Calculated properties

| Formula | Symmetry | System | Functional | Remark | Formation enthalpy [eV] |
|---|---|---|---|---|---|
| LiK2Sb | Cmcm, orthorhombic | neutral potassium vacancy, 32-atom cell, from the pure elements | r2SCAN | - | 1.85 |
| Al3AsSb2 | I-4m2, tetragonal | neutral antimony vacancy, 54-atom cell, from the pure elements | r2SCAN | doubtful | 3.68 |
| In3TiZr3Se8 | R-3m, rhombohedral | neutral indium vacancy, 30-atom cell, from the pure elements | r2SCAN | - | -0.60 |
| Hf5CN4 | I4/mmm, tetragonal | neutral nitrogen vacancy (site 1 of 2), 50-atom cell, from the pure elements | HSE06 | doubtful: it includes the strain energy of another functional's geometry | 3.48 |
| AgMgF4 | P21/c, monoclinic | neutral hydrogen interstitial, 24-atom cell, from the pure elements | PBEsol | - | -1.65 |
| NbCoAl | Amm2 | neutral Al-on-Co antisite (site 2 of 3), 36-atom cell, from the pure elements | r2SCAN | - | 0.00 |
| AuCo3Sb12 | R-3, rhombohedral | neutral gold on the antimony site (next to 2 Co), 32-atom cell, from the pure elements | LDA | doubtful: it includes the strain energy of another functional's geometry | 1.03 |
| MgCdZn4S6 | P3m1 | neutral S vacancy (site 1 of 6), 36-atom cell, from the pure elements | PBEsol | - | 3.78 |
| SnCoHf | P-62c, hexagonal | neutral tin on the cobalt site (9-fold site), 36-atom cell, from the pure elements | optB86b-vdW | doubtful: it includes the strain energy of another functional's geometry | 4.04 |
| ZnSrOTe | P63mc, hexagonal | neutral strontium vacancy, 32-atom cell, from the pure elements | r2SCAN | - | 7.41 |
| Al9NbTi2 | Immm, orthorhombic | neutral nitrogen interstitial, 36-atom cell, from the pure elements | PET-OMAD-S (machine-learned potential) | - | -0.81 |
| Y5C | R-3m, rhombohedral | neutral yttrium vacancy (site 3 of 3), 24-atom cell, Y-rich | r2SCAN+D3(BJ)+SOC | doubtful: it includes the strain energy of another functional's geometry | 2.26 |
| copper germanide | P63/mmc, hexagonal | neutral nitrogen interstitial, 24-atom cell, Cu-rich | MACE-MPA-0 (machine-learned potential) | - | 2.07 |
| ordered GaTe0.5S0.5 | Cm, monoclinic | neutral tellurium on the sulfur site (site 3 of 3), 36-atom cell, from the pure elements | LDA | doubtful: it includes the strain energy of another functional's geometry | 0.70 |
| SnIn4Ag3 | P3m1, trigonal | neutral tin on the silver site (site 1 of 3), 32-atom cell, from the pure elements | r2SCAN | doubtful | 0.24 |
| AgRh3Sr2Sb4 | P-4m2, tetragonal | neutral strontium vacancy, 30-atom cell, from the pure elements | HSE06 | doubtful: it includes the strain energy of another functional's geometry | 3.87 |